Calculated properties

At the r2SCAN with HSE06 band edges level, a native fluorine interstitial in Mg5(BO3)3F in Pnma, No. 62 (under the most favorable growth conditions for the defect) shows a formation energy in the +1 charge state with the Fermi level at the valence band maximum of 3.16 eV, a formation energy in the 0 charge state with the Fermi level at the valence band maximum of 3.50 eV and a formation energy in the -1 charge state with the Fermi level at the valence band maximum of 5.50 eV. According to DFT (r2SCAN), the (110) surface of V6GeSb in Pm-3 (ending in GeSb over 2 V and, on the other side, ending in 2 V over 2 V and 2 V) has an average surface energy of 2.36 J/m² and an isotropic part of the mean tensile surface stress of 3.4 N/m. At the r2SCAN+U level, the (103) face of BaYCuFeO5 in P4mm, No. 99 (O-terminated, with Cu, a half layer of O and YO beneath and, on the other side, terminated by a half layer of O, with Ba, O and Fe beneath) shows an average surface energy of 1.05 J/m² and an isotropic part of the mean tensile surface stress of 1.1 N/m. At the hybrid DFT (HSE06) level, substitutional oxygen on the arsenic site next to substitutional beryllium on the aluminum site in zincblende aluminium arsenide in F-43m, No. 216 (remark: shallow levels aren't counted) shows a charge state stable across the entire band gap of 0 e.